Simulation summary

Compound	System	Theory	Remark	Result
SiH4/C54-TiSi2(111) (Si termination, Ti precoverage 17.6 nm⁻²)	surface cell area 1.36 nm²	rev-vdW-DF2	an adsorbed state may be short-lived; it may split as it lands	sum of net atomic Bader charges over the adsorbate -0.18 e; change in work function due to adsorption -0.24 eV; highest unscaled harmonic adsorbate frequency ω_max 2181 1/cm
HfBr4 adsorbed on amorphous Si2N2O with 1.7 NH2, 3.4 OH and 3.4 NH per nm²	coverage 0.85 per nm², intact	r2SCAN+rVV10	one small patch, and a learned potential made the glass; the surface is metastable, as it has a lower form	adsorbate charge state from Bader charge analysis (net charge, electron gain negative) -0.08 e; adsorption-induced change in vacuum level, ΔE_vac 1.18 eV
HfCl4 adsorbed on GaN(10-10) whose surface Ga and N atoms each bind a single F and a single H, respectively	adsorbed as the whole molecule, 1.01 per square nanometre	r2SCAN+rVV10	at best metastable, as a reacted form is lower in r2SCAN+rVV10	adsorbate charge state from Bader charge analysis (net charge, electron gain negative) 0.03 e; adsorption-induced change in vacuum level, ΔE_vac 0.90 eV
H2O on the bare CoSi2(111) surface, terminated by a complete Si-Co-Si trilayer	adsorbed as the whole molecule, 0.91 per square nanometre	r2SCAN+rVV10	-	adsorbate charge state from Bader charge analysis (net charge, electron gain negative) -0.03 e; adsorbate-induced work function change -0.65 eV
SiHBr adspecies on the Si termination of NbSi2(10-12)	-	rev-vdW-DF2	-	sum of net atomic Bader charges over the adsorbate -0.41 e; adsorption-induced work function shift Δφ for a surface area of 1.53 nm² per adsorbate 0.05 eV; highest unscaled harmonic adsorbate frequency ω_max 1405 1/cm
CH2CC adsorbed on Ni-terminated δ-Ni2Si(100) (axes b < a < c)	-	rev-vdW-DF2	-	sum of net atomic Bader charges over the adsorbate -1.17 e; adsorption-induced work function shift Δφ for a surface area of 1.05 nm² per adsorbate -0.15 eV; highest unscaled harmonic adsorbate frequency ω_max 3098 1/cm
methanol on the bare In0.5Ga0.5As(110) surface	adsorbed as the whole molecule, 0.69 per square nanometre	r2SCAN+rVV10	the alloy is an ordered stand-in	adsorbate charge state from Bader charge analysis (net charge, electron gain negative) 0.00 e; adsorption-induced change in vacuum level, ΔE_vac -0.41 eV
CF2 on amorphous InGaZnO4 with 6.9 OH/nm²	adsorbed as the whole molecule, 0.86 per square nanometre	r2SCAN+rVV10	one small patch, and a learned potential made the glass; the surface is metastable, as it has a lower form; a bond of the surface opens	adsorbate charge state from Bader charge analysis (net charge, electron gain negative) 0.01 e; adsorption-induced change in vacuum level, ΔE_vac 0.44 eV
Ru(EtCp)2 adsorbed on Ru(0001) precovered with 7.5 O per nm²	1.59 nm² cell	rev-vdW-DF2	-	sum of net atomic Bader charges over the adsorbate 0.35 e; change in work function due to adsorption -1.65 eV; highest unscaled harmonic adsorbate frequency ω_max 3154 1/cm
adsorbed SiCl4 on Si(111):CH3 with every surface Si site bearing one CH3	adsorbed as the whole molecule, 0.87 per square nanometre	r2SCAN+rVV10	-	adsorbate charge state from Bader charge analysis (net charge, electron gain negative) 0.00 e; adsorption-induced change in vacuum level, ΔE_vac 0.00 eV
Mo(NH2)(CO)3 bound to the (001) face of β-Mo2N terminated by both molybdenum and nitrogen	-	rev-vdW-DF2	-	sum of net atomic Bader charges over the adsorbate -2.07 e; adsorption-induced work function shift Δφ for a surface area of 1.08 nm² per adsorbate 0.63 eV; highest unscaled harmonic adsorbate frequency ω_max 3408 1/cm
Hf(MeCp)2Me(OMe) adsorbed on bare Mo(110)	coverage 0.65 per nm², intact	r2SCAN+rVV10	partly dissociated, with a bond stretched by over 18%; at best metastable, as a reacted form is lower in r2SCAN+rVV10	adsorbate charge state from Bader charge analysis (net charge, electron gain negative) -0.67 e; adsorbate-induced work function change -1.60 eV
EtCOOH adsorbed on hydroxylated anatase TiO2(001), with 4.7 terminal OH per nm²	coverage 0.78 per nm², intact	r2SCAN+rVV10	the real surface's reconstruction is left out	adsorbate charge state from Bader charge analysis (net charge, electron gain negative) 0.05 e; adsorption-induced change in vacuum level, ΔE_vac -0.58 eV
CH3N(CH3)CHCH(CH3)O adspecies on the Si termination of NiSi2(111)	-	rev-vdW-DF2	-	sum of net atomic Bader charges over the adsorbate -1.13 e; adsorption-induced work function shift Δφ for a surface area of 1.15 nm² per adsorbate -0.61 eV; highest unscaled harmonic adsorbate frequency ω_max 3045 1/cm
Si-terminated hexagonal MoSi2(10-11) with adsorbed CHC	-	rev-vdW-DF2	-	sum of net atomic Bader charges over the adsorbate -2.31 e; adsorption-induced work function shift Δφ for a surface area of 1.07 nm² per adsorbate -0.11 eV; highest unscaled harmonic adsorbate frequency ω_max 3006 1/cm
hfac adsorbed on Cu(111)	hfac: hexafluoroacetylacetonate	rev-vdW-DF2	-	sum of net atomic Bader charges over the adsorbate -0.88 e; adsorption-induced work function shift Δφ for a surface area of 1.41 nm² per adsorbate -0.05 eV; highest unscaled harmonic adsorbate frequency ω_max 3148 1/cm
CH3C(CH3)OH adsorbed on Co(0001)	-	rev-vdW-DF2	-	sum of net atomic Bader charges over the adsorbate -0.22 e; adsorption-induced work function shift Δφ for a surface area of 0.85 nm² per adsorbate -0.83 eV; highest unscaled harmonic adsorbate frequency ω_max 3526 1/cm
adsorbed SiF4 on the hydroxylated (-111) surface of monoclinic HfO2, with 2.3 terminal and 2.3 bridging OH groups per nm²	adsorbed as the whole molecule, 0.76 per square nanometre	r2SCAN+rVV10	-	adsorbate charge state from Bader charge analysis (net charge, electron gain negative) -0.01 e; adsorption-induced change in vacuum level, ΔE_vac 0.46 eV
SiH2(NHtBu)2 adsorbed on Ge(100)-(2×1), with one H on each dimer atom	adsorbed as the whole molecule, 0.39 per square nanometre	r2SCAN+rVV10	-	adsorbate charge state from Bader charge analysis (net charge, electron gain negative) 0.00 e; adsorption-induced change in vacuum level, ΔE_vac -0.18 eV
W(NtBu)2(NMe2)2 adsorbed on fluorinated β-Ga2O3(010), with 2.9 terminal F and 8.7 bridging F per nm²	adsorbed as the whole molecule, 0.49 per square nanometre	r2SCAN+rVV10	the surface is metastable, as it has a lower form	adsorbate charge state from Bader charge analysis (net charge, electron gain negative) 0.48 e; adsorption-induced change in vacuum level, ΔE_vac -1.31 eV
CH3CCHC adsorbed on Ni/Si-terminated NiSi(010) (axes b < a < c)	-	rev-vdW-DF2	-	sum of net atomic Bader charges over the adsorbate -2.15 e; adsorption-induced work function shift Δφ for a surface area of 1.16 nm² per adsorbate -0.47 eV; highest unscaled harmonic adsorbate frequency ω_max 2996 1/cm
enol-Hacac/Ti(0001) (clean surface)	adsorbed as the whole molecule, 0.84 per square nanometre	r2SCAN+rVV10	the slab's magnetism is unchecked; the slab's magnetism is probably much exaggerated; at best metastable, as a reacted form is lower in r2SCAN+rVV10; some Bader basins are ill defined	adsorbate charge state from Bader charge analysis (net charge, electron gain negative) -2.44 e
atomic Ti adsorbed on N/Ti-terminated TiN(100)	-	rev-vdW-DF2	-	sum of net atomic Bader charges over the adsorbate 0.73 e; adsorption-induced work function shift Δφ for a surface area of 1.07 nm² per adsorbate -0.13 eV; highest unscaled harmonic adsorbate frequency ω_max 306 1/cm
Al(dmap) adsorbed on Al/Ni-terminated NiAl(110)	dmap: 1-dimethylamino-2-propoxide	rev-vdW-DF2	-	sum of net atomic Bader charges over the adsorbate 0.94 e; adsorption-induced work function shift Δφ for a surface area of 0.94 nm² per adsorbate -1.71 eV; highest unscaled harmonic adsorbate frequency ω_max 3034 1/cm